formula	symmetry	case	expt.	functional	remark	result
cesium chromium triiodide (CsCrI3)	Pbcn	-	CsCrI3 (β, Pbcn): ordered moment 3.16 μB (for Cr, 1.2 K, neutron diffraction)	BLYP	-	maximum site-projected spin moment 3.681 μB
Sc2CSe	R3m	-	-	r2SCAN	-	volume per atom 21 A^3/atom
ZnCd4Se2Te3	Imm2	(010)-oriented surface, 6.6 Å film	-	HSE06	-	theoretical bandgap 2.0 eV
Al2BiLaO6	R32	-	-	HLE17	-	theoretical largest spacing between adjacent energy levels near the Fermi level 2.860 eV; theoretical HOMO-LUMO gap 2.860 eV
tantalum disilicide (TaSi2)	P3_112	Zn incorporated on the Si sublattice, 1 in 18	-	LDA	-	average DOS within approximately ±0.4 eV of the Fermi level 0.281 states/eV per atom
Nb2Ti2C3N	R-3m	-	-	r²SCAN+SOC	doubtful: it includes the strain energy of another functional's geometry	heat of formation -1.1 eV atom⁻¹
Al2PtRu	P4/mmm	neutral Pt on the Al site, 32-atom cell	-	HSE06	-	average DOS within approximately ±0.4 eV of the Fermi level 0.166 states/eV per atom
Al4GaN3As2	P1	-	-	r2SCAN	doubtful	directionally averaged hole effective mass (harmonic mean) 1.477 m₀
Al2In5P7	P1	Zn incorporated on the In sublattice (site 2 of 5), 1 in 10	-	r2SCAN	-	lattice parameter a 4.028 angstrom; unit cell dimension b 7.036 angstrom; unit-cell edge length c 12.27 angstrom; mean dopant-site bond length (CN = 4) 2.383 angstrom; ΔV/V (per-atom volumes) -1.832 %
CaCuGa2Si	C2	-	-	r2SCAN	-	volume per atom 18 A^3/atom
Cu2Ti4O	Fd-3m	Cd incorporated on the Cu sublattice, 1 in 8	-	r2SCAN	-	lattice parameter a 11.47 angstrom; mean dopant-site bond length (CN = 12) 2.782 angstrom; ΔV/V (per-atom volumes) 2.208 %
Ni5Ir	C2/m	-	-	PBEsol	-	average DOS within approximately ±0.4 eV of the Fermi level 1.614 states/eV per atom; spin polarisation near the Fermi level -25.71 %; maximum site-projected spin moment 0.568 μB
Hf3Sc3Rh4In6	Amm2	-	-	r²SCAN+rVV10	doubtful: it includes the strain energy of another functional's geometry	heat of formation -0.7 eV atom⁻¹
silicon monotelluride (SiTe)	Cmc2_1	2D form, 3 layers	-	HSE06+D3	-	energy of cleavage 0.2 J m⁻²
GaB4P5	R3m	-	-	r2SCAN	-	average DOS within approximately ±0.4 eV of the Fermi level 0.069 states/eV per atom
HfGaAl2	I4/mmm	-	-	r²SCAN+D3(BJ)-ATM	-	average DOS within approximately ±0.4 eV of the Fermi level 0.279 states/eV per atom
NbMo2TiC4	C2/m	(010)-oriented surface, 6.1 Å film	-	r2SCAN	-	surface energy γ 3.0 J m⁻²
β-Nb2C	P-31m	Rh substituting for Nb, 1 in 18	-	r²SCAN+SOC	-	substitutional energy 1.1 eV
NbTiC2	P4/mmm	neutral Ti vacancy defect, 32-atom cell, from the pure elements	-	PET-MAD-S 1.6 (machine-learned potential)	-	ΔE_f 6.6 eV
GaIr4La2As3	P-4m2	neutral As vacancy defect (5-fold site), 30-atom cell	-	BEEF-vdW	-	average DOS within approximately ±0.4 eV of the Fermi level 0.534 states/eV per atom
Ti3Ru	Fm-3m	(110) surface, 8.8 Å film	-	r2SCAN	-	average DOS within approximately ±0.2 eV of the Fermi level 0.781 states/eV per atom; spin polarisation near the Fermi level 15.02 %; maximum site-projected spin moment 1.297 μB
NiTiAs	Pnma	(001)-oriented surface, 10.6 Å film	-	PBEsol	-	surface energy γ 2.1 J m⁻²
MnPd3Al4	P4/mmm	(110) surface, 4.2 Å film	-	r²SCAN+SOC	-	average DOS within approximately ±0.2 eV of the Fermi level 0.369 states/eV per atom; maximum site-projected spin moment 3.710 μB; maximum absolute local orbital moment 0.006 μB
Sn8Nb3Ta	P422	-	-	HSE06	-	average DOS within approximately ±0.4 eV of the Fermi level 0.455 states/eV per atom; frequency of the highest optical mode at Γ in the computed cell 236.6 cm^-1; excess enthalpy over a mechanical mixture of I4/mcm TaSn2 and I4/mcm NbSn2 -1.314 meV atom⁻¹